Computed values

## single Pt adatom on monolayer MoTe₂
r2SCAN+rVV10 results
nearest Te neighbor distance at the minimum-energy binding site: 2.52 angstrom
elevation above the unadsorbed surface's outermost atom at the energetically lowest site: 1.16 angstrom
Bader charge q in the most favorable site: -0.50 e
adatom local spin magnetic moment, magnitude, by Hirshfeld analysis at the energetically most favorable site: 0.00 μ_B